DFT results

With r2SCAN, we obtain for a regular Si-Si bond near the interface of Si4O5N2 on Si(001) (1.0 Å into the Si from interface 1, total charge +1, reaction: among the atoms of Si-H-Si, a step that breaks Si-H and Si-H and forms Si-Si and O-H) (remark: one path at one site in one model; the products have a lower arrangement; not checked against measurements) a reaction energy of 1.40 eV. Calculations on an AsGaIn≡As• centre near the interface of Al$_{2}$O$_{3}$ on As-terminated In$_{0.5}$Ga$_{0.5}$As(001) (1.3 Å into the In0.5Ga0.5As from interface 1, the upper As-terminated (001) face of In0.5Ga0.5As against Al2O3, total charge 0, reaction: As-H + HF → As-F + H2) with r²SCAN+rVV10 (remark: one path at one site in one model; an end point may not be fully relaxed; the path dips below its start; not checked against measurements) yield a reaction energy of 0.24 eV.